With r2SCAN meta-GGA, we obtain for tetragonal Rh2CeAs2 [P4/nmm] a net magnetization of 0.07 Bohr magnetons per atom.

Calculations on orthorhombic NiWSi [Pnma] with r2SCAN meta-GGA yield a net magnetization of 0.00 Bohr magnetons per atom.